Computed values

Li1 Mg1 Sb1 (P6<sub>3</sub>mc, No. 186) | PET-OMat-S+D3(BJ) (machine-learned potential) | elastic constant C44: 14.76 GPa | Poisson's ratio (Hill average): 0.328 | longitudinal speed of sound in a polycrystal: 3.830 km/s | transverse speed of sound in a polycrystal: 1.936 km/s | elastic Debye temperature: 227.9 K
Cs1 F6 Ga1 Zn1 (P312, No. 149) | SevenNet-l3i5 (machine-learned potential) | elastic constant C44: 10.72 GPa | Poisson's ratio (Hill average): 0.328 | longitudinal speed of sound in a polycrystal: 3.663 km/s | transverse speed of sound in a polycrystal: 1.854 km/s | elastic Debye temperature: 234.8 K
Pt2 Si1 Sn1 Ti2 (P-4m2, No. 115) | PET-OMAD-S (machine-learned potential) | elastic constant C44: 76.39 GPa | Poisson's ratio (Hill average): 0.318 | longitudinal speed of sound in a polycrystal: 4.996 km/s | transverse speed of sound in a polycrystal: 2.579 km/s | elastic Debye temperature: 328.1 K
Hg1 Mg1 Se1 Te1 (P3m1, No. 156) | PET-OMat-S (machine-learned potential) | elastic constant C44: 11.47 GPa | Poisson's ratio (Hill average): 0.342 | longitudinal speed of sound in a polycrystal: 3.151 km/s | transverse speed of sound in a polycrystal: 1.543 km/s | elastic Debye temperature: 162.2 K
Ag1 Cu1 S4 Sc2 (I-42m, No. 121) | SevenNet-l3i5 (machine-learned potential) | elastic constant C44: 15.10 GPa | Poisson's ratio (Hill average): 0.399 | longitudinal speed of sound in a polycrystal: 4.684 km/s | transverse speed of sound in a polycrystal: 1.922 km/s | elastic Debye temperature: 227.7 K
Cu1 In1 Ti1 Zr1 (P4mm, No. 99) | MACE-MPA-0 (machine-learned potential) | elastic constant C44: 64.44 GPa | Poisson's ratio (Hill average): 0.326 | longitudinal speed of sound in a polycrystal: 4.485 km/s | transverse speed of sound in a polycrystal: 2.281 km/s | elastic Debye temperature: 289.0 K
Mg1 O8 Pt3 (R-3m, No. 166) | HSE06+D3(BJ) | elastic constant C44: 14.42 GPa | Poisson's ratio (Hill average): 0.266
Cl6 La1 Li2 Na1 (R3, No. 146) | HSE06 | elastic constant C44: 7.80 GPa | highest zone-centre vibration of the computed cell: 264.2 cm⁻¹ | Poisson's ratio (Hill average): 0.288 | longitudinal speed of sound in a polycrystal: 3.354 km/s | transverse speed of sound in a polycrystal: 1.830 km/s | elastic Debye temperature: 209.3 K